r2SCAN-D4//ωB97X-D3(BJ) gives the gas-phase ion-pair formation e⁻ + ZrF4(NCMe) → ZrF3(NCMe)⁺ + F⁻ + e⁻ (NCMe: acetonitrile) (remark: not checked against measurements) a thermochemical threshold energy at 0 K of 8.94 eV. B2GP-PLYP-D3(BJ)//ωB97X-D3(BJ) predicts that the gas-phase dissociative ionization e⁻ + SnCl2(NMe2)2 → SnCl2(NMe2)⁺ + NMe2 + 2 e⁻ (remark: not checked against measurements) has a thermochemical threshold energy at 0 K of 10.11 eV. PBE0-D3(BJ)//ωB97X-D3(BJ) predicts that the gas-phase ion-pair formation e⁻ + BuPO3H2 → nBu⁺ (rearranged) + PO(OH)2⁻ + e⁻ (parent molecule: butylphosphonic acid) (remark: not checked against measurements) has a thermochemical threshold energy at 0 K of 8.59 eV. ωB97M-V//ωB97X-D3(BJ) predicts that the gas-phase dissociative electron attachment e⁻ + SiMe(OEt)2 → SiMe(OEt) + OEt⁻ (remark: not checked against measurements) has a thermochemical threshold energy at 0 K of 1.58 eV. r2SCAN-D4//ωB97X-D3(BJ) gives the gas-phase dissociative electron attachment e⁻ + SiHBrI → SiHI⁻ + Br (remark: not checked against measurements) a thermochemical threshold energy at 0 K of 1.29 eV. ωB97M-V//ωB97X-D3(BJ) gives the reaction IrO₂I₂(g) + e⁻ → IrO₂I(g) + I⁻(g) (remark: not checked against measurements) a thermochemical threshold energy at 0 K of -2.51 eV. CCSD(T)//ωB97X-D3(BJ) gives the gas-phase dissociative ionization e⁻ + ZnMe(nBu) → Zn(nBu)⁺ + CH3 + 2 e⁻ (remark: not checked against measurements) a thermochemical threshold energy at 0 K of 9.88 eV. ωB97M-V//ωB97X-D3(BJ) predicts that the reaction SiF₂(g) + e⁻ → SiF(g) + F⁻(g) (remark: not checked against measurements) has a thermochemical threshold energy at 0 K of 3.33 eV.